{"compound": "(110)-oriented silicon with hydrogen surface termination outside the reaction site", "system": "band of the Si-Si stretch of SiH3 bonded to Si (mixed with the motion of the slab's own bonds; Si-Si stretch of SiH2 bonded to two Si; one mode per cell) at the reacting site after the step Si2H6(g) → Si2H5* + H* (at two bonded surface atoms (bare Si and bare Si)), cell area 1.3 nm²", "method": "rev-vdW-DF2", "remark": "the product may have lower forms; less sure, as it couples to atoms that were held", "harmonic vibrational frequency [cm-1]": 370}
{"compound": "alpha-cristobalite SiO2 (101) surface carrying 4.9 × 10¹⁴ single silanols/cm²", "system": "band of the twist of CH2 bonded to C and Si (mixed with the rock of CH3 bonded to C; the lower in wavenumber of 2 such; one mode per cell) at the reacting site after the step O-H* + Si(nPr)Cl3 → O-Si(nPr)Cl2* + HCl, cell area 1.6 nm²", "method": "DFT (PBEsol)", "remark": "such values missed their lab check in r2SCAN+rVV10; the product may have lower forms", "harmonic vibrational frequency [cm-1]": 973}